Computed values

Compound, Symmetry, Case, Method, Remark, Energy of formation [eV per atom]
cubic FeRe7, "Fm-3m, No. 225", -, DFT-r2SCAN, doubtful, 0.11
tetragonal CdBeO2, "I-42d, No. 122", -, DFT-PBEsol, -, -1.87
YFe2Al2, I4/mmm, spins ferromagnetic, AM05, doubtful: it includes the strain energy of another functional's geometry, -0.19
tetragonal GaCd2LiS4, "I-42m, No. 121", -, DFT-r2SCAN, -, -1.00
Ir5GaAl4, P4/mmm, -, DFT (LDA), doubtful: it includes the strain energy of another functional's geometry, -0.85
rhombohedral Cu3Co5, "R-3m, No. 166", -, SevenNet-0 (machine-learned potential), -, 0.13
tetragonal AlZn2Au4, "I4/mmm, No. 139", -, DFT-r2SCAN, -, -0.24
tetragonal BiLi3S4, "I4/mmm, No. 139", -, DFT-HSE06, doubtful: it includes the strain energy of another functional's geometry, -0.64